Within PBEsol, a (001)-oriented CuPt2 surface (I4/mmm, #139) (22.3-Å-thick slab) is found to have a work function of 5.81 eV.
Within TM, CaSn2Bi2 (R-3m) is found to have a density of states within about 0.2 eV of the Fermi level of 0.105 states/eV per atom.
The (001) surface of In2ZrCl6 (C2/m) (17.2 Å film) was studied in HSE06, where its ionization potential equals 7.17 eV.
Hg6TeSSe4 (Cm, #8) was studied in SOGGA, where its elastic Debye temperature equals 142.7 K.
Within PBEsol, CeZnPO (R-3m) is found to have a density of states within about 0.4 eV of the Fermi level of 1.549 states/eV per atom, a spin polarisation near the Fermi level of 71.35 % and a largest spin moment on one atom of 0.753 μB.
Cu2YLaS2Te2 (Pc, #7) was studied in HSE06, where its volume equals 22.7 Å³ per atom.
A (11-20) slab of NiLaSi2 (thickness: approx. 8 Å, indexing: ordered cell, substitution: Y for outermost La) was studied in HSE06, where its density of states within about 0.2 eV of the Fermi level equals 0.294 states/eV per atom.
Within r2SCAN, ZrCu2F8 (I422, #97) is found to have a mean electron effective mass of 2.63 electron masses.
Zr on the Hf site (site 2 of 3) in Hf3S4Te2 (P3m1, #156) (site fraction 1/12) was studied in LDA (remark: doubtful: it includes the strain energy of another functional's geometry), where its substitution energy equals 0.01 eV.
B on the O site (next to 1 Ru) in BiRu2Ba3O9 (P-3m1, #164) (site fraction 1/18) was studied in SevenNet-0 (machine-learned potential), where its substitution energy equals 5.37 eV.
A neutral Si-on-Sn antisite defect (site 2 of 3) in Sn3Ge2Si3 (Pmm2, #25) (periodic cell with 32 atoms) was studied in HSE06, where its calculated gap between filled and empty levels equals 0.161 eV.
Within PBEsol, a neutral O interstitial defect in Co4NbSc (F-43m, #216) (supercell size: 24 atoms, reference: pure elements) is found to have a formation energy of -1.71 eV.
a (010)-oriented WScN3 surface (P21/m, #11) (3.5-Å-thick slab) was studied in optB88-vdW (remark: doubtful: it includes the strain energy of another functional's geometry), where its surface energy equals 1.37 J/m².
Ga8N (I4/mmm) was studied in r2SCAN, where its density of states within about 0.4 eV of the Fermi level equals 0.329 states/eV per atom.
Within PET-OMAD-S (machine-learned potential), ScAuAgGa (F-43m) (remark: without LO-TO splitting) is found to have a highest zone-center phonon frequency of 210 cm⁻¹.
a (110)-oriented Cd2Sr surface (Imma, #74) (6.4-Å-thick slab) was studied in WC, where its surface energy equals 0.97 J/m².